{"compound": "gas-phase addition of Si2H6 to MoOCl3 to form Mo(SiH3O)(SiH3)Cl3", "method": "ωB97X-D3(BJ)", "length of the broken Si–Si bond at the product geometry [Å]": 5.32, "Mayer bond order of the broken Si–Si bond in the product": 0.00, "Mo-Si distance in the product (new bond) [Å]": 2.53, "Mayer's bond order for the new molybdenum-silicon bond in the reaction product": 0.92, "Si-O distance in the product (new bond) [Å]": 1.68, "Mayer's bond order for the new silicon-oxygen bond in the reaction product": 0.92}
{"compound": "Mo diffusion along the (11-23)[1-100] symmetric tilt grain boundary in hcp Ru", "method": "RPBE", "remark": "the same calculation in r2SCAN missed its lab check", "excess energy of Mo on a substitutional site over the most favorable Mo configuration there [eV]": 0.00, "energy of the Mo–vacancy complex on Ru sites above the most stable Mo configuration there [eV]": 1.55, "E(Mo interstitial or interstitialcy) − E(most stable Mo state there) [eV]": 1.55}
{"compound": "thermal ALD of Cu on Cu(111) from Cu(hfac)2, then AlH3(N(CH3)3)", "system": "doses: 10 Pa for 2 s then 100 Pa for 10 s, with 5 s purges, hfac: hexafluoroacetylacetonate", "method": "a mean-field microkinetic model on optB88-vdW//rev-vdW-DF2 (worse than guessing on published processes)", "remark": "this model missed its lab check; the precursor already loosens a ligand as it lands; the model has no sink for the precursor's carbon, so any that stays limits growth; the cycles deposit an excess of the co-reactant's metal, off the film's composition, with solid CuAl favoured; the co-reactant alone keeps depositing its own metal", "net Cu growth per cycle at 100 °C [atoms/nm²]": 4.1, "net Cu growth per cycle at 200 °C [atoms/nm²]": 3.5, "net Cu growth per cycle at 300 °C [atoms/nm²]": 3.3, "net Cu growth per cycle at 400 °C [atoms/nm²]": 2.8}
{"compound": "bare RuO2(110)", "system": "etch step CHF3(g) → CHF2 (on 1 O and 1 Ru) + F (on 1 Ru) (CHF3 breaking its C-F bond), 1.18 nm² cell", "method": "r2SCAN+rVV10", "remark": "not checked against measurements; r2SCAN+rVV10's magnetism here may be an artefact", "intrinsic activation energy (relative to the adsorbed reactant) [eV]": 1.65, "saddle-point energy relative to the separated reactants [eV]": 0.84, "activation energy of the reverse reaction [eV]": 2.93, "overall barrier height, max(Ej − Ei) for state j after state i [eV]": 1.65}
{"compound": "wurtzite AlN", "system": "nearest-neighbor Ge_Al–Sc_Al pair, charge 0, spin 1/2, about C1 symmetry, nucleus: Al with 4 N at 1.88 to 1.90 Å, 5.23 Å from the atom with the most spin", "method": "DD-PBE0 on HSE06 geometries", "remark": "this charge is never the stable one", "e²qQ/h of ²⁷Al [MHz]": 1.82, "Voronoi spin population of the atom [electrons]": 0.004}
{"compound": "In substituting for Al near the a-Al2O3/a-InGaZn4O7 interface", "system": "1.7 Å from interface 2 in a-Al2O3, coordinated by 5 O", "method": "r²SCAN", "remark": "one site in one model; shallow levels aren't counted", "Fermi-level-independent charge state in the band gap of amorphous InGaZn4O7 [e]": 0.00}
{"compound": "interstitial oxygen near the interface between GeO2 and Ge(001)", "system": "1.2 Å into the Ge from interface 1, bonded to 2 Ge at charge 0, bonded to 2 Ge at charge -2", "method": "HSE06", "remark": "one site in one model", "net spin magnetic moment in charge state 0 [μ_B]": 0.00, "shortest interatomic distance from the O atom to a bonded neighbour, Ge, charge state 0 [Å]": 1.742, "IAO partial charge on O (charge state 0) [e]": -0.82}
{"compound": "rutile GeO2", "system": "nearest-neighbor As_Ge–Si_Ge pair, charge +1, atom: As with 6 O at 1.83 to 1.86 Å, part of the defect", "method": "PBEsol ΔSCF on r2SCAN geometries", "remark": "such values missed their lab check", "As 3d XPS chemical shift vs. As on the Ge site (q = +1) [eV]": -0.03}
{"compound": "4H-CSi", "system": "nearest-neighbor Cl_C–P_Si pair, 4H polytype, charge -1, spin 1/2, on the hexagonal site of C and the quasi-cubic site of Si, about C1 symmetry, nucleus: Si with 4 C at 1.88 to 1.90 Å, 2.67 Å from the atom with the most spin", "method": "r2SCAN on HSE06 geometries", "remark": "the isotropic part lacks core polarization", "isotropic hyperfine constant a(²⁹Si) [MHz]": -0.56, "axial spin-dipolar term b of the ²⁹Si A-tensor (A∥ = a_iso + 2b) [MHz]": -1.84}
{"compound": "reaction of [Hg(C3H4N2)(H2O)5]²⁺ with C3H4N2 in water to give [Hg(C3H4N2)2(H2O)2]²⁺ and 3 H2O", "system": "ligand, in any protonation state: pyrazole", "method": "r2SCAN-D4/SMD//B3LYP-D4 with no outer waters", "remark": "the same calculation in ωB97M-V/SMD missed its lab check; the method's mean absolute error on like measurements is 10.1 log units", "binding constant expressed as log10 K at 25 °C": 7.9}
{"compound": "monolayer WSe2", "system": "one impact of a neutral 25 eV Ar atom, 0 K slab, normal-incidence trajectory whose line lies 0.51 Å from Se at the top and 1.48 Å from W 1.7 Å under the top", "method": "r2SCAN molecular dynamics", "remark": "one trajectory, not a mean", "Ar projectile depth at deepest penetration (from the topmost host atom, positive downward) [Å]": -1.21, "minimum over time of the distance from the projectile to the nearest Se atom [Å]": 1.60, "minimum over time of the distance from the projectile to the nearest W atom [Å]": 3.13, "maximum recoil energy of any Se target atom [eV]": 11.70, "maximum recoil energy of any W target atom [eV]": 5.67}
{"compound": "Ti", "space_group": "P63/mmc", "system": "dissolved Ru", "method": "optB86b-vdW on r2SCAN geometries", "remark": "the same calculation in r2SCAN missed its lab check on differences between solutes; this route is in doubt", "Q_vac (equilibrium, from the most stable site) [eV]": 2.60}
{"compound": "H-decorated V_O near the interface between the (100) face of orthorhombic HfO2 and amorphous SiO2", "system": "0.7 Å from interface 1, on the orthorhombic HfO2 side", "method": "r²SCAN", "remark": "one site in one model; not checked against measurements", "binding energy (positive if bound) relative to interstitial H 6.1 Å into the orthorhombic HfO2 (Fermi level at the CBM of orthorhombic HfO2) [eV]": 0.45}
{"compound": "gas-phase reaction In(CH3)(NH2)2 + NH3 → In(NH2)3 + CH4", "method": "r2SCAN-D4//ωB97X-D3(BJ)", "ΔrH(298 K) [kJ/mol]": -23.8}
{"compound": "amorphous Si3N4 with 4.3 NH2 and 4.3 NH per nm²", "system": "etch step (*N)3Si(NH2) + HF(g) + HF(g) → (*N)2SiF(NH2) + *NH + HF(g) (HF breaking the Si-N back bond, with a second HF as the proton's relay), at a site where one Si atom starts bonded to N at 1.73, N at 1.73, N at 1.79, N at 1.79 Å, 1.16 nm² cell", "method": "HSE06-D3(BJ)//r2SCAN+rVV10", "remark": "not checked against measurements; a proton is already shared or passed in the adsorbed state; one patch of a glass that a learned potential made; one site of one small amorphous model; the surface is metastable, as it has a lower form", "initial-state coadsorption energy E_coads for both molecules (negative values indicate binding) [eV]": -1.75}
{"compound": "monoclinic O2Zr", "system": "nearest-neighbor Cl_O–F_i pair, charge +1, spin 1/2, on the O site with 3 Zr at a mean 2.09 Å, about C1 symmetry, nucleus: Zr with 7 O at 2.06 to 2.26 Å, 2.26 Å from the atom with the most spin", "method": "r2SCAN on HSE06 geometries", "remark": "this charge is never the stable one", "⁹¹Zr nuclear quadrupole coupling constant (NQCC) [MHz]": -19.0, "Voronoi spin population of the atom [electrons]": -0.006}
{"compound": "amorphous ternary oxide containing indium and zinc in a mole ratio of 1 to 3", "system": "O atom (bonded to 3 In and 1 Zn at 2.08 to 2.35 Å), defect-free, melt-quenched sample 5", "method": "r2SCAN with semicore states", "remark": "such values missed their lab check; a learned potential made the glass", "¹⁷O NMR quadrupolar coupling parameter C_Q [MHz]": 2.08}
{"compound": "wurtzite GaN", "system": "nearest-neighbor Li_Ga–P_N pair, charge +1, spin 1/2, about C1 symmetry, nucleus: Ga with 3 N at 1.92 to 1.95 Å and 1 P at 2.33 Å, 2.33 Å from the atom with the most spin, mean of 2 alike", "method": "HSE06", "remark": "this charge is never the stable one; the isotropic part lacks core polarization", "isotropic hyperfine parameter a(⁶⁹Ga) [MHz]": 9.06, "⁶⁹Ga anisotropic hyperfine parameter b (A∥ = a + 2b) [MHz]": 11.7}
{"compound": "NH2-treated Ga dangling bond (N3 back-bonded) near the SiO2/GaN interface on the polar faces", "system": "d = 0.7 Å into GaN, interface 1: Ga-polar GaN(0001)/SiO2", "method": "HISS", "remark": "one site in one model; the site was built around H, so may be tight; a lower structure may be missing; the passivant also bonds to other atoms; its depth differs with its charge; not checked against measurements", "passivation reaction energy (negative = exothermic) with N2 and H2 molecules as reservoirs, EF at mid-gap of GaN [eV]": -1.39, "energy of passivation by NH3 with release of 1/2 H2 (exothermic if negative), Fermi level at mid-gap of GaN [eV]": -0.16}
{"compound": "SiH(SiH3)2-SiH3 + HO2⁻ reaction in water (Si–Si bond oxidation, silicon cluster model)", "system": "1 M etchant solution, multistep oxidation mechanism, no additional H₂O modeled explicitly", "method": "ωB97M-V/SMD//B3LYP-D4", "remark": "this method missed its lab check; with so few waters the separated reactants lie too high, so the etchant seems too reactive", "electronic energy of the pre-reaction complex with respect to the separated reactants [kJ/mol]": -11.2, "ΔE_elec of the intermediate (adduct) vs. separated reactants [kJ/mol]": -49.5, "electronic energy of the second transition state relative to the separated reactants (Si-O forms, Si-Si breaks and O-O breaks) [kJ/mol]": -19.0, "electronic energy of the post-reaction complex with respect to the separated reactants [kJ/mol]": -543.0}
{"compound": "bare Si0.5Ge0.5(100), with buckled dimers (p(2×2))", "system": "F atom (in F3S; bonded to S; F-S 1.75 Å; one of 2 alike) of reacted SF6 (split into F3S (on Ge), F (on Ge) and 2 × F (on Si)), coverage 0.82 per nm²", "method": "HSE06 ΔSCF on r2SCAN+rVV10 geometries", "remark": "its lab check passed, but had no case like this; one random arrangement of the alloy; other products may be lower", "EB(F 1s) (adsorbate-free surface E_vac = 0, calibrated to one experimental line) [eV]": 688.89}
{"compound": "Si(100)-(2×1), with one Br on each dimer atom", "system": "one impact of a neutral 5 eV F atom, incident along the normal, aimed at a point 0.1 Å from the highest Si atom, on a line that passes 0.77 Å from Br 2.1 Å above the top and 0.10 Å from Si at the top, slab at 0 K, depths below the host's highest atom, negative above it", "method": "r2SCAN molecular dynamics", "remark": "one trajectory, not a mean", "ΔE_pot(t = 51.2 fs) [eV]": -0.36, "ΔE_pot(t = 62 fs) [eV]": -0.20, "ΔE_pot(t = 73.6 fs) [eV]": 0.16, "ΔE_pot(t = 85.1 fs) [eV]": -0.17, "ΔE_pot(t = 107.8 fs) [eV]": 0.35, "ΔE_pot(t = 119.3 fs) [eV]": 0.60}
{"compound": "beta-Ga2O3", "space_group": "C2/m", "system": "nearest-neighbor Al_Ga–V_O pair, O site: 3-fold Ga coordination, mean distance 1.91 Å, Ga site: 6-fold O coordination, mean distance 2.00 Å, net moment 0 μB (q = +2) and 1 μB (q = +1), metastable geometry for q = +2", "method": "HSE06 + one-dimensional multiphonon theory", "remark": "one charge is never the lowest (negative U); the pair isn't bound at some charges; one vibration describes it poorly; from an extrapolated curve; other routes probably dominate; such values missed their lab check badly, and real capture can be far faster", "direct MPE electron capture cross section at 300 K (initial charge +2) [cm²]": 1.2e-15, "direct MPE electron capture cross section at 150 K (initial charge +2) [cm²]": 1.9e-18, "direct MPE electron capture cross section at 450 K (initial charge +2) [cm²]": 1.1e-14, "nonradiative electron capture coefficient at 300 K, direct multiphonon emission, for a center initially in charge state +2 [cm³/s]": 2.8e-08, "thermal activation energy of σn near 300 K, electron capture at q = +2 [eV]": 0.17}
{"compound": "[Pb(C2H6O7P2)(H2O)3] = [Pb(C2H5O7P2)(H2O)3]⁻ + H⁺ in aqueous solution", "system": "ligand, in any protonation state: 1-hydroxyethane-1,1-diphosphonate", "method": "PBE0-D3(BJ)/SMD//B3LYP-D4 with 12 explicit outer waters", "remark": "the same calculation in ωB97M-V/SMD missed its lab check; the method's mean absolute error on like measurements is 2.2 log units", "negative base-10 logarithm of the acid dissociation constant at 25 °C": 3.7}